DFT results

BEEF-vdW predicts that KFrI2 (R-3m) has an orientationally averaged effective hole mass (harmonic average) of 1.410 m_0, a polycrystalline shear modulus in the Voigt-Reuss-Hill approximation of 4.80 GPa, a VRH-averaged elastic modulus E of 12.31 GPa, an elastic modulus C11 of 14.97 GPa and an elastic modulus C12 of 5.14 GPa.

MS0 predicts that NaGaPbO4 (I-4) has an orientationally averaged effective hole mass (harmonic average) of 1.220 m_0.

r2SCAN predicts that RhLiNa2Cl6 (R3) (remark: doubtful) has an orientationally averaged effective hole mass (harmonic average) of 3.907 m_0.

r2SCAN+rVV10 predicts that AsAt3 (R-3) has an orientationally averaged effective hole mass (harmonic average) of 0.734 m_0.

OFR2 predicts that AgLuFr2I3Br3 (Fmm2) has an orientationally averaged effective hole mass (harmonic average) of 0.559 m_0.

r2SCAN predicts that Nb2AlScO8 (P2) has an orientationally averaged effective hole mass (harmonic average) of 1.905 m_0, a polycrystalline shear modulus in the Voigt-Reuss-Hill approximation of 74.41 GPa, a VRH-averaged elastic modulus E of 199.0 GPa, a highest Γ-point phonon frequency of the simulation cell of 828.4 cm⁻¹, a mixing energy relative to ScNbO4 and AlNbO4 in the P2/c structure of 22.68 meV atom⁻¹ and a ν_VRH of 0.337.

revTPSS gives PbRbSbBr5Cl (P1) (remark: doubtful) an orientationally averaged effective hole mass (harmonic average) of 5.072 m_0.

PBEsol predicts that Cd2AlNO2 (Cmc21) (remark: doubtful) has an orientationally averaged effective hole mass (harmonic average) of 2.276 m_0.

OFR2 predicts that ordered Sr0.75Ca0.25Se2 (P2) has an orientationally averaged effective hole mass (harmonic average) of 1.010 m_0 and a mixing energy relative to SrSe2 and CaSe2 in the C2/c structure of 3.503 meV atom⁻¹.

MGGAC gives SnSc2Te4 (R-3m) an orientationally averaged effective hole mass (harmonic average) of 0.526 m_0.

PBEsol gives HfSnO3 (R3m) an orientationally averaged effective hole mass (harmonic average) of 0.845 m_0, a polycrystalline shear modulus in the Voigt-Reuss-Hill approximation of 57.47 GPa, a VRH-averaged elastic modulus E of 150.8 GPa, an elastic modulus C11 of 250.9 GPa and an elastic modulus C12 of 125.0 GPa.

PBEsol gives NaAlS2 (R3m) (remark: doubtful) an orientationally averaged effective hole mass (harmonic average) of 0.768 m_0.

r2SCAN predicts that CdHg4Zn3Te8 (P3m1) (remark: doubtful: the gap is so narrow that the bands may be inverted) has an orientationally averaged effective hole mass (harmonic average) of 0.075 m_0.

r2SCAN gives InLiMg2S4 (I-42m) an orientationally averaged effective hole mass (harmonic average) of 0.693 m_0.

AK13 predicts that ordered InP0.5As0.5 (I-42d) has an orientationally averaged effective hole mass (harmonic average) of 0.245 m_0.

vdW-DF-C09 predicts that Y2C3N6 (C2/m) (remark: doubtful) has an orientationally averaged effective hole mass (harmonic average) of 1.415 m_0.

PBEsol predicts that Sc3LuO6 (R-3) (remark: doubtful) has an orientationally averaged effective hole mass (harmonic average) of 1.220 m_0.

PBEsol gives ordered Mg0.5Zn0.25Cd0.25S (I-4) an orientationally averaged effective hole mass (harmonic average) of 0.510 m_0, a polycrystalline shear modulus in the Voigt-Reuss-Hill approximation of 20.78 GPa, a VRH-averaged elastic modulus E of 56.17 GPa, an elastic modulus C11 of 78.63 GPa and an elastic modulus C12 of 54.68 GPa.

PBEsol predicts that ZrSnICl5 (P1) has an orientationally averaged effective hole mass (harmonic average) of 1.213 m_0, a polycrystalline shear modulus in the Voigt-Reuss-Hill approximation of 7.24 GPa, a VRH-averaged elastic modulus E of 18.14 GPa, a highest Γ-point phonon frequency of the simulation cell of 325.7 cm⁻¹, a mixing energy relative to SnZrCl6 and SnZrI6 in the R-3 structure of 4.731 meV atom⁻¹ and a ν_VRH of 0.252.

r2SCAN gives AgSbF6 (R-3) (remark: doubtful: it relaxed to a cell whose proportions differ from the given one's by over 8%) an orientationally averaged effective hole mass (harmonic average) of 6.875 m_0, a polycrystalline shear modulus in the Voigt-Reuss-Hill approximation of 5.16 GPa, a VRH-averaged elastic modulus E of 13.66 GPa, an elastic modulus C11 of 20.28 GPa and an elastic modulus C12 of 5.95 GPa.

LDA gives ordered MgSn0.5Si0.5As2 (I-4) an orientationally averaged effective hole mass (harmonic average) of 0.233 m_0.

LDA gives BiBaSe3 (C2/m) an orientationally averaged effective hole mass (harmonic average) of 0.349 m_0.

r2SCAN predicts that Co2SbAsO2 (P21) has an orientationally averaged effective hole mass (harmonic average) of 2.410 m_0.

r2SCAN gives AuCs2As (Cmcm) an orientationally averaged effective hole mass (harmonic average) of 0.993 m_0.

GFN1-xTB (tight binding) predicts that CdCu2I4 (P-42m) has an orientationally averaged effective hole mass (harmonic average) of 1.005 m_0, a polycrystalline shear modulus in the Voigt-Reuss-Hill approximation of 10.64 GPa, a VRH-averaged elastic modulus E of 27.54 GPa, an elastic modulus C11 of 30.94 GPa and an elastic modulus C12 of 18.43 GPa.

rMGGAC predicts that Ba4PBiO (I4mm) has an orientationally averaged effective hole mass (harmonic average) of 0.372 m_0.

rVV10 predicts that HgI2Br (P1) (remark: doubtful) has an orientationally averaged effective hole mass (harmonic average) of 1.130 m_0.

r2SCAN+D3(BJ) gives C2BrNO (P-1) (remark: doubtful) an orientationally averaged effective hole mass (harmonic average) of 2.900 m_0.

r2SCAN gives BiAuKRb (P21/m) (remark: doubtful) an orientationally averaged effective hole mass (harmonic average) of 1.669 m_0.

PBEsol predicts that Ag2BaSiSe3S (Cm) has an orientationally averaged effective hole mass (harmonic average) of 0.406 m_0, a highest Γ-point phonon frequency of the simulation cell of 488.5 cm⁻¹ and a mixing energy relative to BaAg2SiSe4 and BaAg2SiS4 in the I-42m structure of 3.833 meV atom⁻¹.

r2SCAN predicts that In3Na3Se4S2 (C2/m) (remark: doubtful) has an orientationally averaged effective hole mass (harmonic average) of 0.620 m_0.

BEEF-vdW gives GaB2P2Sb (P3m1) an orientationally averaged effective hole mass (harmonic average) of 0.236 m_0, a polycrystalline shear modulus in the Voigt-Reuss-Hill approximation of 77.93 GPa, a VRH-averaged elastic modulus E of 184.9 GPa, an elastic modulus C11 of 201.0 GPa and an elastic modulus C12 of 46.57 GPa.